Calculated properties

Crystal; Space group; Case; Theory; Remark; Mean distance d_avg of the 3 nearest atoms from the Cd site [angstrom]
ordered SnCd3Se2.5Te1.5; Pm; -; rVV10; -; 2.928
SnCdSSe; -; two-dimensional crystal; DFT-LDA; doubtful; 2.508